[r2SCAN] Mg8Pt2Si in Immm: silicon electric field gradient (Vzz) = -2.05 ×10²¹ V/m², quadrupole asymmetry parameter for silicon = 0.82
[r2SCAN+rVV10] SnSeS in P63mc: tin electric field gradient (Vzz) = 0.62 ×10²¹ V/m², quadrupole asymmetry parameter for tin = 0.00, selenium electric field gradient (Vzz) = -5.41 ×10²¹ V/m², quadrupole asymmetry parameter for selenium = 0.00, sulfur electric field gradient (Vzz) = -5.94 ×10²¹ V/m², quadrupole asymmetry parameter for sulfur = 0.00
[r2SCAN] HfZr2TaN in P4/mmm: nitrogen electric field gradient (Vzz) = -0.56 ×10²¹ V/m², quadrupole asymmetry parameter for nitrogen = 0.00, N NQCC (absolute value) = 0.277 MHz, max. NQR freq. (N) = 0.207 MHz
[r2SCAN] Ti2Ta2C3 in C2/m: titanium electric field gradient (Vzz) = 1.81 ×10²¹ V/m², quadrupole asymmetry parameter for titanium = 0.29, Ti NQCC (absolute value) = 10.8 MHz, max. NQR freq. (Ti) = 2.30 MHz, tantalum electric field gradient (Vzz) = -23.8 ×10²¹ V/m², quadrupole asymmetry parameter for tantalum = 0.17
[r2SCAN+rVV10] SrScBi in I4/mmm: strontium electric field gradient (Vzz) = -1.44 ×10²¹ V/m², quadrupole asymmetry parameter for strontium = 0.00, Sr NQCC (absolute value) = 10.6 MHz, max. NQR freq. (Sr) = 1.77 MHz, scandium electric field gradient (Vzz) = -3.43 ×10²¹ V/m², quadrupole asymmetry parameter for scandium = 0.81
[r2SCAN] La2NbPt3Si4 in P-4m2: lanthanum electric field gradient (Vzz) = 2.28 ×10²¹ V/m², quadrupole asymmetry parameter for lanthanum = 0.71, La NQCC (absolute value) = 11.4 MHz, max. NQR freq. (La) = 2.31 MHz, niobium electric field gradient (Vzz) = 1.29 ×10²¹ V/m², quadrupole asymmetry parameter for niobium = 0.00
[r2SCAN+rVV10] Cu2HgSiTe2Se2 in C2: copper electric field gradient (Vzz) = -1.21 ×10²¹ V/m², quadrupole asymmetry parameter for copper = 0.31, Cu NQCC (absolute value) = 6.44 MHz, max. NQR freq. (Cu) = 3.27 MHz, silicon electric field gradient (Vzz) = -0.36 ×10²¹ V/m², quadrupole asymmetry parameter for silicon = 0.21
[r2SCAN] TmHfF7 in P21: hafnium electric field gradient (Vzz) = -5.25 ×10²¹ V/m², quadrupole asymmetry parameter for hafnium = 0.87, Hf NQCC (absolute value) = 428 MHz, max. NQR freq. (Hf) = 84.2 MHz
[r2SCAN] Nb6PdAu in Pm-3: niobium electric field gradient (Vzz) = 7.99 ×10²¹ V/m², quadrupole asymmetry parameter for niobium = 0.21, Nb NQCC (absolute value) = 61.8 MHz, max. NQR freq. (Nb) = 10.3 MHz, palladium electric field gradient (Vzz) = 0.00 ×10²¹ V/m², gold electric field gradient (Vzz) = 0.00 ×10²¹ V/m²
[r2SCAN+rVV10] C5H5AuClOP in Fdd2: chlorine electric field gradient (Vzz) = 14.3 ×10²¹ V/m², quadrupole asymmetry parameter for chlorine = 0.25, Cl NQCC (absolute value) = 28.3 MHz, max. NQR freq. (Cl) = 14.3 MHz
[r2SCAN] Ti3Au2Al in P4/mmm: aluminum electric field gradient (Vzz) = -2.39 ×10²¹ V/m², quadrupole asymmetry parameter for aluminum = 0.00, Al NQCC (absolute value) = 8.47 MHz, max. NQR freq. (Al) = 2.54 MHz
[r2SCAN] Au4Ga3Sn in Pmm2: tin electric field gradient (Vzz) = -6.65 ×10²¹ V/m², quadrupole asymmetry parameter for tin = 0.31